{"compound": "BaAgInBi2", "space_group": "I-4m2", "method": "r2SCAN+rVV10", "absorptive part of the interband relative permittivity at 3 eV": 18, "absorptive part of the interband relative permittivity at 5 eV": 6.1}